Calculated properties

Ni7Ru (space group P-6m2)
functional: DFT (r2SCAN)
density: 9.606 g/cm^3
nearest-neighbor distance averaged over all atoms: 2.475 Å
length of lattice vector a: 5.002 Å
c-axis length: 4.084 Å
mean interatomic distance between ruthenium and its 12 nearest neighbouring atoms: 2.511 Å
mean interatomic distance between nickel and its 12 nearest neighbouring atoms: 2.500 Å

Sc8Fe2In3Ga3 (space group I4/mmm)
functional: DFT-PBEsol
formation energy: -0.46 eV per atom